Relaxed structures from a DFT study of interstitial H near the interface of orthorhombic Hf0.5Zr0.5O2(100) on amorphous SiO2

They can include metastable forms and reference structures, such as a clean host or a free molecule. Learned potentials proposed many of the starting structures, and made any amorphous part.

A periodic cell (HHf25O174Si37Zr25, net moment 1 μB), relaxed in r2SCAN:
262
Lattice="11.3069 0 0 0.0483 11.343 0 0 0 25.8547" pbc="T T T"
O 9.686 7.988 0.003
O 11.192 10.268 0.026
O 6.736 1.06 0.153
O 2.873 6.002 0.164
O 4.939 7.647 0.225
O 7.261 8.831 0.249
O 9.31 1.877 0.28
O 0.341 6.774 0.314
O 4.874 4.106 0.403
O 2.451 10.918 0.366
Zr 2.428 1.841 0.945
Zr 9.116 4.117 0.945
Hf 1.091 4.967 0.944
Hf 3.556 9.299 1.066
Zr 11.302 8.603 1.183
Zr 4.647 5.834 1.293
Zr 6.84 10.688 1.27
Hf 10.471 0.607 1.433
Hf 5.915 2.771 1.36
Hf 8.235 7.394 1.399
O 8.806 10.731 1.733
O 4.258 1.581 1.768
O 10.922 3.676 1.82
O 6.599 6.19 1.853
O 1.866 8.435 1.882
O 7.697 3.313 2.428
O 2.036 3.409 2.434
O 5.33 10.076 2.405
O 0.949 1.084 2.456
O 8.904 5.605 2.578
O 9.922 7.921 2.556
O 6.491 1.016 2.74
O 3.221 5.581 2.671
O 4.168 7.912 2.661
O 11.047 10.231 2.682
O 0.711 6.114 2.932
O 5.298 4.017 3.004
O 7.494 8.666 2.965
O 3.02 10.711 3.018
O 9.795 1.61 3.106
Zr 4.606 0.5 3.62
Zr 0.274 2.847 3.615
Zr 2.432 7.322 3.624
Zr 7.07 5.11 3.651
Zr 9.281 9.691 3.723
Hf 7.957 1.808 4.019
Hf 3.439 4.073 4.024
Hf 10.317 6.298 4.013
Hf 5.66 8.584 3.964
Hf 1.268 10.879 3.981
O 3.502 1.98 4.449
O 10.338 4.234 4.504
O 5.832 6.523 4.472
O 1.252 8.789 4.497
O 8.098 11.093 4.52
O 0.52 1.277 5.03
O 5.075 10.332 5.034
O 7.306 3.552 5.061
O 2.765 5.81 5.134
O 9.583 8.088 5.058
O 1.689 3.551 5.229
O 8.477 5.827 5.215
O 6.191 1.292 5.333
O 3.955 8.077 5.267
O 10.727 10.378 5.27
O 4.695 4.245 5.719
O 0.195 6.513 5.717
O 6.972 8.804 5.674
O 2.491 11.073 5.712
O 9.178 2.007 5.754
Zr 2.318 1.798 6.29
Zr 9.127 4.078 6.293
Zr 4.587 6.342 6.292
Zr 0.091 8.626 6.276
Zr 6.865 10.886 6.293
Hf 10.378 0.627 6.614
Hf 8.135 7.424 6.596
Hf 3.663 9.674 6.62
Hf 5.871 2.874 6.667
Hf 1.381 5.13 6.667
O 6.443 6.226 7.129
O 1.948 8.546 7.129
O 4.152 1.729 7.183
O 10.969 3.959 7.153
O 8.692 10.826 7.169
O 0.842 1.119 7.602
O 9.904 7.951 7.646
O 7.643 3.429 7.721
O 3.167 5.65 7.713
O 5.418 10.232 7.675
O 8.81 5.68 7.829
O 11.048 10.212 7.829
O 2.01 3.387 7.939
O 4.309 7.962 7.877
O 6.542 1.156 7.98
O 0.774 6.253 8.348
O 7.521 8.559 8.331
O 9.779 1.743 8.42
O 5.256 3.953 8.432
O 3.075 10.808 8.376
Zr 6.99 5.201 8.912
Zr 2.523 7.433 8.9
Zr 9.228 9.733 8.896
Zr 4.755 0.647 8.971
Zr 0.193 2.885 8.956
Hf 10.228 6.432 9.187
Hf 1.227 10.827 9.151
Hf 5.707 8.73 9.308
Hf 7.95 1.921 9.352
Hf 3.437 4.052 9.363
O 1.206 8.766 9.645
O 5.751 6.612 9.741
O 10.326 4.353 9.812
O 3.529 1.967 9.983
O 8.283 11.273 9.971
O 0.632 1.216 10.119
O 9.61 8.16 10.245
O 2.746 5.837 10.289
O 5.138 10.473 10.287
O 7.317 3.695 10.405
O 8.46 5.975 10.373
O 10.721 10.386 10.371
O 3.9 8.204 10.524
O 6.192 1.462 10.633
O 1.61 3.553 10.635
O 7.019 8.968 10.947
O 11.33 6.549 11.022
O 9.182 2.206 11.142
O 4.632 4.28 11.073
O 2.262 10.845 11.112
Zr 2.188 1.558 11.52
Zr 9.058 4.284 11.49
Zr 4.472 6.421 11.514
Zr 0.142 8.669 11.458
Hf 10.017 0.419 11.68
Zr 6.759 10.98 11.695
Hf 1.253 5.276 11.866
O 6.479 6.217 11.891
Hf 8.204 7.562 11.856
Hf 5.903 3.056 12.11
O 1.858 8.242 12.277
Hf 3.386 9.525 12.288
O 10.877 4.002 12.517
O 0.282 1.486 12.626
O 8.484 11.125 12.607
O 3.024 5.818 12.881
O 9.887 8.196 12.893
O 3.486 0.969 12.964
O 8.783 5.823 12.979
O 10.995 10.337 12.957
O 6.096 1.279 13.145
O 4.685 7.809 13.069
O 5.203 10.389 13.13
O 7.46 3.807 13.213
O 1.899 3.283 13.283
Si 0.284 2.88 13.421
O 7.29 8.275 13.51
O 4.534 3.407 13.6
Si 4.809 0.511 13.799
O 0.797 5.864 13.791
Si 10.345 9.287 14.026
Si 7.732 5.206 14.067
Si 5.951 7.653 14.122
O 2.73 9.861 14.161
O 6.33 6.019 14.307
Si 3.163 3.506 14.405
Si 2.271 6.119 14.356
O 0.32 8.721 14.821
O 11.024 2.691 14.874
O 9.216 9.622 15.139
O 2.873 4.876 15.21
O 2.558 7.449 15.2
Si 1.894 8.937 15.171
O 4.771 0.676 15.424
H 5.569 8.174 15.437
O 2.849 2.335 15.486
O 8.502 5.109 15.485
O 0.37 0.297 15.978
Si 11.055 1.765 16.198
Si 4.096 1.828 16.378
O 5.035 3.163 16.539
O 9.517 7.376 16.459
O 9.501 1.56 16.601
Si 9.229 8.968 16.639
Si 9.342 5.79 16.703
O 1.812 9.559 16.686
O 10.716 4.965 16.958
Si 0.577 10.499 17.146
O 0.526 2.636 17.317
O 7.486 3.084 17.296
O 7.804 9.174 17.44
O 10.478 9.692 17.399
Si 6.029 3.593 17.741
Si 8.674 2.164 17.848
O 3.682 1.387 17.887
Si 11.036 3.824 18.084
O 6.088 5.172 18.133
O 8.627 5.592 18.125
O 0.904 11.319 18.506
O 8.03 0.945 18.675
O 9.706 3.093 18.697
Si 7.079 8.933 18.903
O 5.562 2.764 19.047
Si 7.319 5.822 19.009
O 5.464 9.088 19.188
Si 4.263 1.85 19.349
O 0.611 4.402 19.279
O 7.293 7.394 19.3
O 1.28 6.937 19.686
O 7.803 9.962 19.921
Si 8.437 0.078 19.974
Si 0.313 10.968 19.97
O 10.067 11.297 20.039
O 4.742 0.546 20.148
O 0.524 9.39 20.114
Si 1.14 5.462 20.344
O 3.29 2.654 20.384
O 7.451 5.065 20.421
O 3.076 8.77 20.411
Si 1.546 8.261 20.585
Si 4.685 8.813 20.61
O 2.603 5.086 20.885
O 0.974 0.463 21.137
O 5.058 4.38 21.194
O 7.979 0.893 21.266
O 5.175 7.451 21.345
Si 3.549 3.911 21.413
O 0.172 5.541 21.646
Si 4.694 0.17 21.728
Si 6.562 4.62 21.692
O 5.07 9.943 21.712
O 1.094 7.942 22.113
O 7.197 3.26 22.263
O 3.257 0.431 22.356
Si 7.235 1.666 22.436
Si 1.686 0.662 22.557
O 5.747 1.054 22.576
O 6.486 5.773 22.83
Si 0.457 6.621 22.829
Si 5.452 7.024 22.888
O 3.359 3.682 23.013
O 1.386 2.14 23.15
O 4.079 6.677 23.651
O 10.403 6.774 23.68
O 6.164 8.218 23.744
O 1.231 10.924 23.666
O 8.102 1.408 23.782
O 1.611 6.19 23.861
Si 2.504 2.856 24.123
Si 2.818 6.939 24.668
O 3.31 1.736 24.949
O 2.648 8.469 25.163
Si 7.931 1.902 25.285
Si 10.191 6.442 25.269
Si 5.877 8.673 25.251
Si 1.143 11.099 25.256
O 1.872 3.586 25.481
O 10.686 4.793 25.517
O 7.437 3.404 25.643
O 5.207 10.1 25.632
O 0.596 1.225 25.781
O 8.642 5.897 25.813

A periodic cell (HHf25O174Si37Zr25, charge +1), relaxed in r2SCAN:
262
Lattice="11.3069 0 0 0.0483 11.343 0 0 0 25.8547" pbc="T T T"
O 9.666 8.002 0.008
O 11.168 10.288 0.037
O 6.716 1.078 0.162
O 2.851 6.02 0.17
O 4.922 7.665 0.228
O 9.29 1.894 0.297
O 0.318 6.785 0.323
O 7.243 8.845 0.26
O 4.853 4.118 0.418
O 2.428 10.931 0.376
Zr 9.098 4.129 0.948
Hf 1.072 4.978 0.938
Zr 2.413 1.852 0.951
Hf 3.537 9.308 1.055
Zr 11.281 8.618 1.183
Zr 4.628 5.853 1.29
Zr 6.821 10.704 1.269
Hf 10.454 0.621 1.438
Hf 5.9 2.784 1.365
Hf 8.217 7.407 1.402
O 8.787 10.743 1.745
O 4.244 1.594 1.779
O 10.904 3.694 1.832
O 6.579 6.202 1.863
O 1.846 8.452 1.889
O 7.681 3.328 2.439
O 2.02 3.424 2.449
O 5.314 10.093 2.408
O 0.929 1.099 2.467
O 8.886 5.618 2.589
O 9.905 7.934 2.561
O 6.479 1.03 2.75
O 3.214 5.595 2.68
O 4.152 7.929 2.66
O 11.031 10.243 2.69
O 0.698 6.128 2.945
O 5.284 4.019 3.026
O 7.478 8.675 2.978
O 3.003 10.729 3.033
O 9.779 1.625 3.121
Zr 4.59 0.516 3.617
Zr 0.257 2.862 3.617
Zr 2.413 7.336 3.616
Zr 7.049 5.122 3.652
Zr 9.261 9.706 3.718
Hf 7.942 1.824 4.022
Hf 3.423 4.085 4.025
Hf 10.299 6.31 4.012
Hf 5.64 8.598 3.959
Hf 1.25 10.893 3.98
O 3.48 1.991 4.46
O 10.322 4.248 4.523
O 5.808 6.535 4.48
O 1.238 8.802 4.509
O 8.084 11.109 4.531
O 0.502 1.291 5.042
O 5.06 10.345 5.033
O 7.291 3.567 5.078
O 2.746 5.823 5.141
O 9.568 8.101 5.063
O 1.671 3.565 5.248
O 8.46 5.842 5.226
O 6.175 1.308 5.343
O 3.934 8.091 5.269
O 10.707 10.392 5.278
O 4.675 4.257 5.74
O 0.172 6.527 5.732
O 6.955 8.817 5.685
O 2.465 11.087 5.728
O 9.16 2.023 5.775
Zr 2.305 1.808 6.287
Zr 9.108 4.094 6.296
Zr 4.565 6.355 6.284
Zr 0.074 8.639 6.27
Zr 6.851 10.897 6.286
Hf 10.37 0.64 6.606
Hf 8.125 7.438 6.587
Hf 3.647 9.684 6.609
Hf 5.859 2.885 6.668
Hf 1.359 5.147 6.665
O 6.426 6.242 7.123
O 1.924 8.556 7.143
O 4.138 1.744 7.185
O 10.949 3.978 7.179
O 8.681 10.838 7.18
O 0.824 1.145 7.617
O 7.624 3.444 7.745
O 3.142 5.665 7.721
O 9.888 7.972 7.656
O 5.397 10.238 7.657
O 8.783 5.703 7.847
O 11.049 10.231 7.84
O 4.277 7.988 7.879
O 6.529 1.165 7.99
O 1.992 3.408 7.963
O 9.767 1.752 8.442
O 0.748 6.281 8.366
O 7.512 8.566 8.352
O 3.058 10.82 8.388
O 5.238 3.961 8.466
Zr 6.94 5.244 8.904
Zr 2.497 7.455 8.891
Zr 9.223 9.755 8.889
Zr 4.732 0.64 8.953
Zr 0.174 2.899 8.963
Hf 10.2 6.444 9.184
Hf 1.213 10.855 9.157
Hf 7.945 1.928 9.338
Hf 3.41 4.064 9.347
Hf 5.699 8.712 9.289
O 5.665 6.595 9.707
O 1.224 8.809 9.686
O 10.289 4.369 9.828
O 3.519 1.992 9.961
O 8.273 11.285 9.974
O 0.629 1.233 10.137
O 5.182 10.471 10.245
O 2.726 5.845 10.296
O 9.596 8.177 10.254
O 7.275 3.711 10.446
O 8.396 5.994 10.415
O 10.716 10.406 10.382
O 6.184 1.459 10.639
O 3.888 8.221 10.564
O 1.596 3.574 10.663
O 11.295 6.566 11.03
O 7.002 8.957 10.988
O 9.15 2.228 11.169
O 4.596 4.258 11.166
O 2.341 10.915 11.189
Zr 2.204 1.618 11.52
Zr 9.052 4.304 11.506
Zr 4.44 6.43 11.473
Zr 0.119 8.686 11.469
Hf 10.016 0.441 11.69
Zr 6.755 10.964 11.691
Hf 1.234 5.316 11.881
Hf 8.238 7.579 11.858
Hf 5.959 3.032 11.995
O 6.372 6.413 12.169
O 1.821 8.236 12.305
Hf 3.358 9.502 12.323
O 10.868 4.032 12.53
O 0.297 1.519 12.637
O 8.48 11.114 12.596
O 3.012 5.84 12.915
O 9.876 8.226 12.91
O 3.615 1.369 12.976
O 8.773 5.833 13.014
O 10.981 10.365 12.964
O 5.102 10.528 13.073
O 6.17 1.362 13.189
O 7.409 3.844 13.237
O 4.619 7.809 13.198
O 1.878 3.357 13.339
Si 0.26 2.906 13.436
Si 6.095 7.267 13.589
O 7.297 8.289 13.59
Si 4.835 0.647 13.792
O 0.758 5.944 13.78
O 4.563 3.662 13.889
Si 10.324 9.327 14.045
Si 7.801 5.173 14.155
O 2.677 9.952 14.157
H 5.077 4.301 14.418
Si 2.221 6.21 14.363
Si 3.016 3.581 14.539
O 6.411 5.988 14.606
O 0.3 8.767 14.838
O 11.003 2.722 14.885
O 2.542 7.533 15.197
Si 1.867 9.016 15.185
O 9.192 9.649 15.153
O 2.746 4.968 15.292
O 4.753 0.764 15.42
O 8.652 5.019 15.508
O 2.796 2.374 15.569
O 0.314 0.319 15.981
Si 11.013 1.79 16.212
Si 4.077 1.863 16.431
O 9.497 7.383 16.448
O 9.457 1.608 16.596
O 4.989 3.222 16.595
Si 9.199 8.974 16.648
Si 9.383 5.801 16.746
O 1.791 9.623 16.701
O 10.774 5.031 17.056
Si 0.531 10.532 17.162
O 0.502 2.649 17.324
O 7.445 3.102 17.321
O 7.777 9.167 17.449
O 10.448 9.7 17.408
Si 6.006 3.622 17.803
O 3.675 1.394 17.924
Si 8.649 2.193 17.865
Si 11.045 3.831 18.132
O 8.604 5.602 18.129
O 6.068 5.196 18.192
O 0.798 0.024 18.512
O 8.035 0.958 18.685
O 9.688 3.12 18.707
Si 7.063 8.938 18.922
Si 7.321 5.84 19.048
O 5.55 2.764 19.088
O 5.446 9.072 19.195
O 0.633 4.342 19.344
O 7.312 7.409 19.343
Si 4.25 1.854 19.395
O 1.246 6.917 19.692
O 7.77 9.985 19.928
Si 8.422 0.09 19.991
Si 0.295 10.973 19.984
O 0.535 9.395 20.076
O 10.047 11.279 20.086
O 4.726 0.544 20.178
O 3.278 2.667 20.419
Si 1.134 5.451 20.376
O 3.062 8.736 20.412
O 7.46 5.067 20.453
Si 1.524 8.251 20.576
Si 4.668 8.796 20.618
O 2.604 5.11 20.922
O 0.973 0.459 21.144
O 5.056 4.394 21.208
O 7.96 0.917 21.271
Si 3.548 3.93 21.441
O 5.172 7.439 21.353
Si 6.557 4.627 21.719
O 0.157 5.535 21.669
O 5.041 9.926 21.723
Si 4.681 0.155 21.757
O 1.053 7.954 22.104
O 7.17 3.261 22.297
O 3.247 0.428 22.385
Si 7.218 1.666 22.456
Si 1.676 0.668 22.567
O 5.741 1.031 22.604
Si 0.431 6.634 22.834
O 6.478 5.777 22.859
Si 5.444 7.027 22.9
O 3.362 3.697 23.04
O 1.383 2.149 23.155
O 4.065 6.691 23.662
O 10.378 6.787 23.687
O 1.207 10.936 23.677
O 8.096 1.409 23.797
O 6.155 8.228 23.75
O 1.589 6.214 23.868
Si 2.496 2.865 24.132
Si 2.8 6.953 24.669
O 3.297 1.746 24.966
O 2.629 8.483 25.17
Si 7.916 1.915 25.292
Si 10.17 6.455 25.273
Si 5.863 8.688 25.252
Si 1.121 11.116 25.263
O 1.857 3.596 25.489
O 10.666 4.803 25.521
O 5.192 10.115 25.634
O 7.42 3.417 25.651
O 0.578 1.242 25.792
O 8.623 5.909 25.823

A periodic cell (HHf25O174Si37Zr25, net moment 1 μB), relaxed in r2SCAN:
262
Lattice="11.3069 0 0 0.0483 11.343 0 0 0 25.8547" pbc="T T T"
O 11.185 10.276 0.014
O 6.727 1.07 0.142
O 2.858 6.023 0.148
O 4.922 7.666 0.219
O 7.247 8.848 0.247
O 9.303 1.887 0.281
O 0.328 6.784 0.303
O 4.867 4.123 0.379
O 2.439 10.938 0.378
Zr 2.413 1.848 0.948
Zr 9.105 4.124 0.932
Hf 1.08 4.98 0.939
Hf 3.544 9.322 1.08
Zr 11.289 8.612 1.172
Hf 5.9 2.783 1.338
Zr 4.632 5.846 1.278
Zr 6.83 10.703 1.268
Hf 10.464 0.611 1.424
Hf 8.22 7.403 1.387
O 8.797 10.738 1.723
O 4.247 1.594 1.764
O 10.911 3.688 1.809
O 6.584 6.2 1.835
O 1.85 8.447 1.879
O 0.936 1.088 2.45
O 7.681 3.32 2.404
O 2.019 3.413 2.428
O 5.318 10.084 2.401
O 9.909 7.927 2.544
O 3.197 5.587 2.647
O 8.886 5.612 2.566
O 6.479 1.024 2.725
O 4.152 7.918 2.653
O 11.035 10.236 2.673
O 0.693 6.12 2.919
O 5.279 4.03 2.981
O 7.481 8.672 2.956
O 3.009 10.714 3.012
O 9.784 1.619 3.093
Zr 4.6 0.511 3.614
Zr 0.256 2.853 3.607
Zr 7.051 5.117 3.633
Zr 2.415 7.328 3.614
Zr 9.268 9.695 3.712
Hf 7.947 1.813 3.999
Hf 3.42 4.08 4.004
Hf 10.298 6.3 4
Hf 5.646 8.589 3.953
Hf 1.255 10.881 3.974
O 3.486 1.986 4.438
O 5.813 6.529 4.448
O 10.321 4.238 4.488
O 1.238 8.793 4.491
O 8.084 11.098 4.504
O 0.503 1.28 5.023
O 7.288 3.552 5.029
O 9.565 8.09 5.046
O 5.057 10.335 5.022
O 2.744 5.812 5.113
O 1.672 3.556 5.217
O 8.463 5.826 5.207
O 6.17 1.291 5.307
O 3.935 8.081 5.255
O 10.711 10.379 5.261
O 9.164 2.007 5.736
O 4.679 4.252 5.691
O 0.178 6.518 5.703
O 6.958 8.809 5.66
O 2.471 11.078 5.705
Zr 2.302 1.803 6.279
Zr 9.103 4.076 6.282
Zr 4.565 6.345 6.274
Zr 0.068 8.628 6.268
Zr 6.851 10.888 6.276
Hf 10.366 0.628 6.602
Hf 5.85 2.876 6.634
Hf 1.357 5.134 6.65
Hf 8.118 7.424 6.58
Hf 3.647 9.678 6.607
O 10.949 3.964 7.135
O 6.421 6.235 7.086
O 1.923 8.551 7.122
O 4.134 1.727 7.167
O 8.68 10.824 7.157
O 0.83 1.121 7.599
O 9.888 7.945 7.639
O 5.4 10.231 7.648
O 7.617 3.423 7.668
O 3.138 5.659 7.691
O 8.765 5.688 7.84
O 11.035 10.213 7.825
O 1.992 3.393 7.925
O 4.278 7.975 7.86
O 6.524 1.151 7.952
O 0.739 6.262 8.338
O 7.508 8.56 8.311
O 9.768 1.74 8.396
O 5.225 3.963 8.382
O 3.059 10.805 8.375
Zr 0.175 2.885 8.943
Zr 6.932 5.216 8.892
Zr 2.497 7.441 8.879
Zr 9.212 9.727 8.883
Zr 4.746 0.639 8.957
Hf 10.197 6.406 9.181
Hf 1.212 10.831 9.152
Hf 7.935 1.912 9.308
Hf 3.425 4.05 9.338
Hf 5.699 8.708 9.281
O 5.715 6.622 9.702
O 1.195 8.771 9.655
O 10.284 4.339 9.764
O 8.262 11.258 9.947
O 3.522 1.976 9.965
O 0.61 1.217 10.127
O 9.58 8.142 10.246
O 5.17 10.463 10.248
O 7.297 3.681 10.292
O 2.72 5.832 10.257
O 8.393 5.962 10.44
O 10.706 10.374 10.367
O 3.879 8.218 10.534
O 6.188 1.462 10.611
O 1.603 3.552 10.621
O 7.029 8.932 10.936
O 4.687 4.327 11.019
O 11.303 6.535 11.011
O 9.167 2.183 11.122
O 2.272 10.862 11.119
Zr 4.446 6.428 11.448
Zr 0.112 8.649 11.449
Zr 2.195 1.57 11.512
Zr 9.022 4.24 11.494
Hf 10.02 0.413 11.677
Zr 6.755 10.976 11.672
Hf 1.238 5.271 11.848
Hf 8.198 7.533 11.845
Hf 5.989 3.099 12.049
O 6.334 6.379 12.252
O 1.819 8.253 12.291
Hf 3.348 9.535 12.333
O 10.872 3.994 12.488
O 8.474 11.139 12.591
O 0.274 1.473 12.652
O 3.005 5.846 12.839
O 9.871 8.086 12.923
O 10.932 10.269 12.946
O 3.471 1.016 12.984
O 6.125 1.327 13.116
O 8.568 5.598 13.094
O 5.179 10.444 13.092
O 4.586 7.84 13.175
O 1.902 3.296 13.259
Si 0.289 2.892 13.406
O 7.278 8.365 13.492
O 4.546 3.458 13.557
Si 6.068 7.349 13.606
Si 4.827 0.573 13.765
O 0.789 5.869 13.773
Si 10.307 9.22 14.033
O 7.092 3.78 14.121
O 2.673 9.892 14.183
Si 2.264 6.151 14.327
Si 3.182 3.546 14.36
Si 7.716 5.29 14.447
H 6.474 3.435 14.789
O 6.436 6.274 14.791
O 0.288 8.709 14.848
O 11.061 2.771 14.877
O 9.182 9.56 15.148
O 2.891 4.915 15.169
O 2.529 7.467 15.203
Si 1.857 8.948 15.192
O 4.827 0.744 15.397
O 2.915 2.408 15.49
O 8.687 5.256 15.716
O 0.459 0.372 15.953
Si 11.13 1.831 16.186
Si 4.167 1.893 16.362
O 5.171 3.199 16.53
O 9.581 1.605 16.596
O 9.66 7.484 16.716
Si 9.24 9.05 16.7
O 1.778 9.577 16.707
Si 9.514 5.902 16.942
O 10.889 5.074 17.141
Si 0.594 10.59 17.143
O 0.617 2.684 17.303
O 7.583 3.119 17.332
O 10.445 9.89 17.394
O 7.799 9.236 17.471
Si 6.127 3.623 17.786
O 3.741 1.466 17.871
Si 8.772 2.184 17.862
Si 11.159 3.826 18.157
O 6.217 5.195 18.189
O 8.784 5.624 18.342
O 0.866 0.067 18.507
O 8.123 0.95 18.66
O 9.813 3.086 18.724
Si 7.084 8.973 18.932
O 5.622 2.785 19.066
Si 7.407 5.862 19.113
O 5.465 9.09 19.194
O 7.34 7.443 19.338
Si 4.301 1.893 19.351
O 0.747 4.293 19.388
O 1.283 6.899 19.682
Si 8.475 0.105 19.988
O 0.583 9.392 20.001
O 7.779 10.019 19.954
Si 0.346 10.975 19.96
O 4.744 0.569 20.137
O 10.095 11.258 20.101
O 3.33 2.707 20.38
Si 1.193 5.445 20.394
O 3.087 8.723 20.419
O 7.494 5.128 20.537
Si 1.543 8.246 20.552
Si 4.691 8.804 20.615
O 2.665 5.146 20.96
O 1.021 0.436 21.138
O 8.022 0.985 21.239
O 5.107 4.384 21.228
Si 3.592 3.936 21.444
O 5.213 7.455 21.352
Si 4.709 0.184 21.717
O 0.189 5.533 21.664
O 5.056 9.952 21.701
Si 6.587 4.647 21.778
O 1.026 7.975 22.069
O 7.22 3.286 22.345
O 3.288 0.468 22.366
Si 7.264 1.685 22.445
Si 1.712 0.671 22.562
O 5.784 1.053 22.551
Si 0.433 6.65 22.82
O 6.47 5.792 22.916
Si 5.448 7.053 22.91
O 3.391 3.683 23.036
O 1.4 2.152 23.14
O 4.057 6.727 23.643
O 10.377 6.787 23.668
O 6.152 8.262 23.745
O 1.255 10.933 23.667
O 8.121 1.38 23.787
O 1.595 6.25 23.849
Si 2.511 2.863 24.13
Si 2.801 6.979 24.668
O 3.306 1.738 24.957
O 2.628 8.504 25.172
Si 7.93 1.903 25.279
Si 10.177 6.452 25.259
Si 5.86 8.699 25.256
Si 1.141 11.109 25.254
O 1.868 3.597 25.478
O 10.677 4.803 25.504
O 7.434 3.408 25.618
O 5.192 10.124 25.64
O 0.586 1.235 25.771
O 8.63 5.905 25.802
O 9.672 7.998 25.846
